DFT results

With scalar-relativistic r²SCAN, we obtain for an isolated pair of neutral Co and Nb atoms (lowest electronic state found, relative to the separate atoms) (remark: not checked against measurements; r2SCAN's free Co atom has a configuration that isn't the lowest in CCSD(T)) an interaction energy (0.9 Å apart) of 167.3 eV, an interaction energy (1 Å apart) of 97.85 eV, an interaction energy (1.1 Å apart) of 57.03 eV, an interaction energy (1.2 Å apart) of 32.36 eV, an interaction energy (1.3 Å apart) of 17.39 eV and an interaction energy (1.4 Å apart) of 8.438 eV.